Computed values

Within DFT-r2SCAN, a (110)-oriented surface of Ni5FeMn4 (space group P4/mmm, no. 123) (7.7-Å-thick slab) is found to have a mean nearest-neighbour (NN) spacing of 2.440 Å, a distance between the top and bottom atomic planes of the slab of 6.253 Å and a separation of the closest pair of atoms of 2.373 Å.
Within DFT-r2SCAN, Zr_Sc in Pd3Sc3Mg2 (space group P63/mcm, no. 193) (1 in every 12 substituted) is found to have a substitution energy E_sub of 0.4 eV.
Mn substituting for Ni in TiRuNiAl (space group F-43m) (1 in 8) was studied in DFT-r2SCAN, where its density of states N(E) averaged over approximately EF ± 0.4 eV equals 0.544 states/eV per atom.
Within rev-vdW-DF2, Hf2Te3SCl4 (space group Cm, no. 8) is found to have a strong optical absorption onset E_onset at 10 μm⁻¹ of 1.068 eV, a reflectance (589 nm) of 31.92 %, an index of refraction at 589 nm of 3.240, a k (589 nm) of 1.029, an index of refraction at 193 nm of 1.924 and a k (193 nm) of 1.337.
Within optPBE-vdW, neutral V_Cu (site 2 of 4) in Sn8Cu7Au (space group P-3m1, no. 164) (48-atom host supercell) is found to have a density of states N(E) averaged over approximately EF ± 0.4 eV of 0.354 states/eV per atom.
Within DFT-HSE06, Pb_Ti (site 3 of 5) in Cr2Ti5C2N5 (space group R3m, no. 160) (x_Pb = 20%) is found to have a total magnetization of the cell of 5.443 Bohr magnetons and a highest spin magnetic moment among all atomic sites of 2.540 Bohr magnetons.
Within N12, neutral F_i in ordered Ga0.75Al0.25Sb (space group P-4m2, no. 115) (32-atom cell, chemical potentials of the pure elements) (remark: doubtful: it includes the strain energy of another functional's geometry) is found to have a formation energy of -2.5 eV.
BiHf9Si5 (space group Amm2, no. 38) (middle dopant pair) was studied in OFR2 (remark: doubtful: it includes the strain energy of another functional's geometry), where its pairwise interaction energy ΔE_int (positive = repulsive) equals -0.314 eV.
Within DFT-PBEsol, a (11-20)-oriented surface of ordered Ga0.5Al0.5P (space group R-3m, no. 166) (9.6-Å-thick slab) is found to have an electron affinity of 4.4 eV.
Bi_Ti (site 2 of 3) in CrTi2N3 (space group C2/m, no. 12) (x_Bi = 25%) was studied in PBEsol+DMFT, where its largest local d moment surviving at long times in the paramagnet equals 2.852 Bohr magnetons and its instantaneous d-shell moment (maximum over sites) equals 3.111 Bohr magnetons.
Within HSEsol, W substituting for Zr in ZrRhZnIn (space group F-43m) (1 in 8) is found to have a density of states N(E) averaged over approximately EF ± 0.4 eV of 0.186 states/eV per atom.
Cs substituting for Ba in Ba2Mg3Ag (space group R-3m) (1 in 8) was studied in r2SCAN+SOC, where its density of states N(E) averaged over approximately EF ± 0.4 eV equals 0.785 states/eV per atom.
Within DFT (LDA), Cl_S (site 3 of 4) in ordered SnS1.6Se0.4 (space group P-3m1, no. 164) (1 in every 24 substituted) (remark: doubtful: it includes the strain energy of another functional's geometry) is found to have a substitution energy E_sub of -0.3 eV.
Within rev-vdW-DF2, a (111)-oriented surface of IrMn3 (space group Pm-3m, no. 221) (6.2-Å-thick slab) (remark: doubtful: the cells may be in different spin or electronic states, so their differences needn't come from the stated change) is found to have a highest spin magnetic moment among all atomic sites of 1.703 Bohr magnetons.
Co_Ge in A15 Mo3Ge (x_Co = 25%) was studied in DFT-PBEsol, where its a equals 4.890 Å, its average distance from the impurity site to the 12 nearest atoms equals 2.709 Å and its relative change in volume per atom equals -1.097 %.
Within DFT (LDA), a neutral Sc vacancy (next to 12 Al, 1 Hf and 3 Sc) in Sc3HfAl8 (space group P3m1) (36-atom cell) is found to have a density of states N(E) averaged over approximately EF ± 0.4 eV of 0.559 states/eV per atom.